{"compound": "A15 V3As", "system": "neutral vacancy on the As sublattice (v_As), As-rich", "method": "r²SCAN", "remark": "ends as V on As's site beside a vacancy of V", "unrelaxed E_form [eV]": 5.93, "change in total magnetic moment [μB]": 0.0}